Simulation summary

I7 Pa3 Te1 (P3m1) / r2SCAN+rVV10 / barycentre of the filled part of the Te 5p band referenced to the valence band edge Ev: -2.27 eV / I 5p electron count per atom (filled states): 5.1 / barycentre of the filled part of the I 5p band referenced to the valence band edge Ev: -3.66 eV
Br6 Ir1 Tl1 (C2/m) / r2SCAN+rVV10 / barycentre of the filled part of the Br 4p band referenced to the valence band edge Ev: -2.60 eV
InRhBr6 (C2) / r2SCAN+rVV10 / barycentre of the filled part of the Br 4p band referenced to the valence band edge Ev: -2.29 eV
Al2 Br2 S1 Se1 (Cm) / r2SCAN+rVV10 / barycentre of the filled part of the Br 4p band referenced to the valence band edge Ev: -1.56 eV
Pb1 Sc2 Te4 (Cmcm) / r2SCAN+rVV10 / barycentre of the filled part of the Te 5s band referenced to the valence band edge Ev: -10.99 eV / Te 5p electron count per atom (filled states): 4.6 / barycentre of the filled part of the Te 5p band referenced to the valence band edge Ev: -2.47 eV
As2 Ba1 Ga2 (P2/m) / r2SCAN+rVV10 / barycentre of the filled part of the As 4s band referenced to the valence band edge Ev: -11.11 eV / As 4p electron count per atom (filled states): 4.0 / barycentre of the filled part of the As 4p band referenced to the valence band edge Ev: -3.12 eV
Cs1 I8 In2 Li1 (P-3) / r2SCAN+rVV10 / barycentre of the filled part of the I 5p band referenced to the valence band edge Ev: -1.24 eV
Cd1 In1 Sb1 Te1 (R3m) / r2SCAN+rVV10 / barycentre of the filled part of the Sb 5s band referenced to the valence band edge Ev: -9.05 eV / Sb 5p electron count per atom (filled states): 3.7 / barycentre of the filled part of the Sb 5p band referenced to the valence band edge Ev: -2.12 eV / Te 5s electron count per atom (filled states): 1.8 / barycentre of the filled part of the Te 5s band referenced to the valence band edge Ev: -11.23 eV / Te 5p electron count per atom (filled states): 4.9